{"compound": "InGaZnO4 quenched into the amorphous state at 270 K ps⁻¹", "system": "O atom (bonded to 4 Zn; 3.42 Å from the defect) at an O vacancy (charge 0; the missing O was bonded to 1 In, 1 Ga and 2 Zn; nearest metals Ga at 1.5 Å, Zn at 1.8 Å, In at 2.3 Å, Zn at 2.6 Å and Ga at 3.4 Å)", "method": "LAK on r²SCAN geometries", "remark": "such values missed their lab check; a learned potential made the glass; the structure isn't a minimum in HSE06; includes a lasting rearrangement of the glass", "electric quadrupole coupling constant C_Q of the O-17 nucleus [MHz]": -1.81}